Compound; Symmetry; System; Theory; Remark; Defect formation energy [eV]
niobium tin sulfide NbSn2S6; -; neutral S antisite on the Sn site (S_Sn) in a sheet, 27 atoms per supercell, pure elements as reference; vdW-DF3-opt1; doubtful: it includes the strain energy of another functional's geometry; 2.13
lead cadmium tin sulfide Pb3CdSn2S6; P-1; neutral Cd antisite on the Sn site (Cd_Sn), 36 atoms per supercell, pure elements as reference; DFT (PBEsol); -; -0.03
Hg3S2F2; I213; neutral Hg vacancy (V_Hg), 28 atoms per supercell, pure elements as reference; AM05; doubtful: the cell, or its vacuum, may be too small for this result; 1.96
La6Ge3I5; P-1; neutral I vacancy (V_I) (site 1 of 3), 28 atoms per supercell, pure elements as reference; DFT-LDA; doubtful: it includes the strain energy of another functional's geometry; 3.87
Hf-Ir-Cu compound Hf4Ir3Cu; Pmm2; neutral Ir vacancy (V_Ir) (site 1 of 3), 32 atoms per supercell, pure elements as reference; PET-OMAD-S (machine-learned potential); -; 2.58
Ta-W-Mo compound TaW6Mo; P4/mmm; neutral Mo antisite on the W site (Mo_W) (site 3 of 3), 32 atoms per supercell, pure elements as reference; DFT (PBEsol); -; -0.03
Ni-Au-Cu compound NiAu4Cu3; Pmmm; neutral Ni vacancy (V_Ni), 32 atoms per supercell, pure elements as reference; r2SCAN meta-GGA; -; 0.09
Hf5S5Se3Te2; Cm; neutral Te-on-Se antisite (site 3 of 3), 30-atom cell, from the pure elements; rVV10; -; 0.84
Mg2ScZn9; C2/m; neutral Mg vacancy, 36-atom cell, from the pure elements; HSE06 hybrid DFT; doubtful: it includes the strain energy of another functional's geometry; 1.29
PtSbS; P213; neutral S-on-Pt antisite, 24-atom cell, from the pure elements; DFT-LDA; doubtful: it includes the strain energy of another functional's geometry; 1.51
sodium calcium chromium hydride NaCaCrH6; F-43m; neutral Cr vacancy (V_Cr), 36 atoms per supercell, pure elements as reference; SevenNet-l3i5 (machine-learned potential); -; 2.32
BaRuSbO6; P312; neutral O vacancy (V_O), 27 atoms per supercell, pure elements as reference; HSE06 hybrid DFT; doubtful: it includes the strain energy of another functional's geometry; 2.85
zirconium platinum selenide ZrPtSe4; C2/m; neutral Pt interstitial (Pt_i), 36 atoms per supercell, pure elements as reference; r²SCAN+D3(BJ); -; 0.77
Ga3Al3N4P2; P3m1; neutral Ga antisite on the P site (Ga_P) (site 1 of 2), 36 atoms per supercell, pure elements as reference; DFT-LDA; doubtful: it includes the strain energy of another functional's geometry; 1.51
titanium ruthenium oxide TiRuO3; R-3; neutral B in an interstitial position (B_i), 40 atoms per supercell, pure elements as reference; r²SCAN+D3(BJ)-ATM; -; 2.03
Mg2ScPd3; P4/mmm; neutral H interstitial, 24-atom cell, from the pure elements; HSE06 hybrid DFT; doubtful: it includes the strain energy of another functional's geometry; -0.15
Cr-Fe-Ni compound CrFe5Ni6; C2/m; neutral Ni antisite on the Fe site (Ni_Fe) (next to 4 Fe and 8 Ni), 24 atoms per supercell, pure elements as reference; HSE06 hybrid DFT; doubtful: it includes the strain energy of another functional's geometry; -0.72
Pt-Au compound Pt8Au; I4/mmm; neutral O in an interstitial position (O_i), 27-atom supercell, Pt-rich conditions; DFT (PBEsol); -; 2.33
gallium aluminum antimonide GaAl5Sb6; Pmm2; neutral Al antisite on the Ga site (Al_Ga), 48 atoms per supercell, pure elements as reference; DFT-LDA; doubtful: it includes the strain energy of another functional's geometry; -0.07
Pb7S5Se2; I4/mmm; neutral S vacancy (V_S) (site 3 of 3), 28 atoms per supercell, pure elements as reference; DFT-LDA; -; 2.32
Ag2AlAsS4; P1; neutral He in an interstitial position (He_i), 32 atoms per supercell, pure elements as reference; HSE06 hybrid DFT; doubtful: it includes the strain energy of another functional's geometry; 0.64
rubidium potassium hydride Rb4KH5; R-3m; neutral K interstitial (K_i), 40 atoms per supercell, pure elements as reference; mBEEF; doubtful: it includes the strain energy of another functional's geometry; 3.12
magnesium rhodium silicide MgRh2Si; Fm-3m; neutral Mg vacancy (V_Mg), 32 atoms per supercell, pure elements as reference; OFR2; -; 0.64
Au2AgSn; P4/mmm; neutral Au-on-Ag antisite, 32-atom cell, from the pure elements; TM; doubtful: it includes the strain energy of another functional's geometry; 0.05
tungsten titanium molybdenum telluride W2TiMoTe8; Pmm2; neutral Te interstitial (Te_i), 24 atoms per supercell, pure elements as reference; rev-vdW-DF2; doubtful: it includes the strain energy of another functional's geometry; 3.07
sodium cadmium tin chloride Na2CdSnCl6; R3; neutral Na vacancy (V_Na) (site 2 of 2), 40 atoms per supercell, pure elements as reference; DFT (PBEsol); -; 3.55
Cr-Pt-Cu compound CrPt6Cu; Fm-3m; neutral Cu vacancy (V_Cu), 32 atoms per supercell, pure elements as reference; DFT-LDA; doubtful: it includes the strain energy of another functional's geometry; 1.77
zirconium iron aluminum silicide Zr3FeAl3Si2; P31m; neutral Fe antisite on the Zr site (Fe_Zr), 27 atoms per supercell, pure elements as reference; PET-OMat-S (machine-learned potential); -; 2.53
barium bismuth oxide Ba3Bi4O12; Im-3; neutral O vacancy (V_O), 38 atoms per supercell, pure elements as reference; DFT (PBEsol); -; 1.11
Ti-Mo-Co compound TiMo6Co; C2/m; neutral Co antisite on the Mo site (Co_Mo) (next to 2 Co, 10 Mo and 2 Ti), 24 atoms per supercell, pure elements as reference; r²SCAN+rVV10; doubtful: it includes the strain energy of another functional's geometry; 0.38
Ta-Nb-Cu-Al compound TaNbCu2Al2; Amm2; neutral Al antisite on the Cu site (Al_Cu) (site 2 of 3), 36 atoms per supercell, pure elements as reference; HSE06 hybrid DFT; doubtful: it includes the strain energy of another functional's geometry; -0.24
InAl3PAs3; P3m1; neutral As vacancy (V_As) (site 4 of 6), 48 atoms per supercell, pure elements as reference; DFT (PBEsol); -; 3.79